PBEsol on r²SCAN geometries gives scandium impurity atoms dissolved in dititanium nitride (P4₂/mnm, tetragonal) (rich limits set by the pure elements or spontaneous vacancies, ignoring other compounds) (remark: the same calculation in r2SCAN missed its lab check) an activation energy for Ti-vacancy-mediated diffusion at equilibrium under Ti-rich conditions, referenced to the most stable site of 6.38 eV and a N-rich equilibrium activation enthalpy of diffusion via V_Ti, with its most stable site as the zero of energy of 4.17 eV.

r2SCAN predicts that calcium impurity atoms dissolved in titanium nitride (Fm3̄m, cubic) (rich limits set by the pure elements or spontaneous vacancies, ignoring other compounds) (remark: this method missed its lab check) has an activation energy for Ti-vacancy-mediated diffusion at equilibrium under Ti-rich conditions, referenced to the most stable site of 5.89 eV and a N-rich equilibrium activation enthalpy of diffusion via V_Ti, with its most stable site as the zero of energy of 3.68 eV.

r2SCAN gives dissolved Sc in TiB2 (P6/mmm) (rich limits set by the pure elements or spontaneous vacancies, ignoring other compounds) (remark: this method missed its lab check; may not be converged with the cell's size; this route is in doubt) an activation energy for Ti-vacancy-mediated diffusion at equilibrium under Ti-rich conditions, referenced to the most stable site of 11.35 eV and a B-rich equilibrium activation enthalpy of diffusion via V_Ti, with its most stable site as the zero of energy of 7.99 eV.